Calculated properties

When a regular Si-Si bond with added H and OH near the interface of SiO2 on Si(001) (model 2) (1.9 Å into the Si from interface 1) is calculated with r2SCAN (remark: one site in one model; a lower structure may be missing; not checked against measurements), the passivation reaction energy (negative if exothermic) exchanging atoms with H2 molecules and O2 molecules (Fermi level at mid-gap of Si) is -3.37 eV and the passivation reaction energy (negative if exothermic) from H2O (Fermi level at mid-gap of Si) is -0.89 eV. When an O vacancy with added H and OH near the interface of HfO2/SiO2 on Si0.75Ge0.25(001) strained to Si (in a-SiO₂, 0.1 Å from Si₀.₇₅Ge₀.₂₅/SiO₂ interface 1 at the top Si₀.₇₅Ge₀.₂₅(001) surface) is calculated with HISS (remark: one site in one model; a lower structure may be missing; not checked against measurements), the passivation reaction energy (negative if exothermic) exchanging atoms with H2 molecules and O2 molecules (Fermi level at mid-gap of Si0.75Ge0.25) is -3.66 eV and the passivation reaction energy (negative if exothermic) from H2O (Fermi level at mid-gap of Si0.75Ge0.25) is -0.9 eV.